Simulation summary

compound; symmetry; case; theory; remark; result
MnCo5Ni4; Pmmm; -; PBEsol; doubtful; net magnetic moment 0.80 μB per atom
Li2BF5; Fddd, No. 70; substitutional Si on the B site, 1 in every 4 substituted; DD-r²SCANH; doubtful; computed widest gap near the Fermi level 6.996 eV